DFT results

According to PBEsol, VAu$_3$ (space group I4/mmm) (remark: not the ground state; without LO-TO splitting) has a top zone-centre optical mode of 188 cm⁻¹.
According to mBEEF, MoS$_2$ (space group Pa$\bar{3}$) (at 2 GPa) (remark: doubtful: it includes the strain energy of another functional's geometry) has a relative enthalpy (1T phase taken as zero) of 176.2 meV/atom.